DFT results

| Formula | Symmetry | Case | Functional | Remark | Result |
|---|---|---|---|---|---|
| Hf₂Nb₂CN₃ | P4/mmm | point defect V_N× (next to 4 Hf and 2 Nb), 32-atom host supercell | HSE03 | - | density of states within about 0.4 eV of the Fermi level 0.334 states/eV per atom |
| Fe₃Ir | P4/mmm | - | r²SCAN | - | density of states within about 0.4 eV of the Fermi level 0.456 states/eV per atom; spin polarisation near the Fermi level -29.34 %; largest spin moment on one atom 3.078 μB |
| YPtSi | Pnma | - | DFT-LDA | - | density of states within about 0.4 eV of the Fermi level 0.422 states/eV per atom |
| La₃B₄ | Immm | point defect V_B× (site 2 of 2), 35-atom host supercell | HISS | - | density of states within about 0.4 eV of the Fermi level 0.516 states/eV per atom |
| Y2Pt10AlGa3 | Amm2 | - | r²SCAN | - | density of states within about 0.4 eV of the Fermi level 0.237 states/eV per atom; energy of mixing from YPt5Al2 and YPt5Ga2 in the I4/mmm structure 0.596 meV/atom |
| Sr₇Bi₃O₂ | I4/mmm | point defect Bi_Sr× (site 3 of 3), 24-atom host supercell | GGA-PBEsol | - | density of states within about 0.4 eV of the Fermi level 0.232 states/eV per atom |
| In₄NPAs₂ | P4̄2m | point defect Si_As, 1 out of 8 | DFT-LDA | - | density of states within about 0.4 eV of the Fermi level 0.215 states/eV per atom |
| MnAgZn | P4/nmm | - | vdW-DF2 | - | density of states within about 0.4 eV of the Fermi level 0.623 states/eV per atom |
| Ti₆CSb₂ | P6̄2m | - | HSE | - | density of states within about 0.4 eV of the Fermi level 0.565 states/eV per atom |
| Ca₂LaCu₄Ga₂ | C2/m | point defect V_Cu× (10-fold site), 27-atom host supercell | vdW-DF | - | density of states within about 0.4 eV of the Fermi level 0.617 states/eV per atom |
| Ta₂NbWSe₈ | Pmm2 | - | r²SCAN | - | density of states within about 0.4 eV of the Fermi level 0.528 states/eV per atom |
| YNiZn11 | P-1 | - | MS1 | - | density of states within about 0.4 eV of the Fermi level 0.344 states/eV per atom |
| Hf₈C₃N₃S₂ | P3̄m1 | - | GGA-PBEsol | - | density of states within about 0.4 eV of the Fermi level 0.286 states/eV per atom |
| La₂PdCu₃Al₄ | C222 | - | OFR2 | - | density of states within about 0.4 eV of the Fermi level 0.646 states/eV per atom |
| ScV₃B₈ | P6/mmm | - | SCAN+rVV10 | - | density of states within about 0.4 eV of the Fermi level 0.296 states/eV per atom |
| Ir₂BiO₆ | P3̄1m | point defect Biᵢ×, 27-atom host supercell | optPBE-vdW | not the ground state | density of states within about 0.4 eV of the Fermi level 0.595 states/eV per atom; spin polarisation near the Fermi level -9.53 %; net spin moment of the cell 2.588 μB; largest spin moment on one atom 0.429 μB |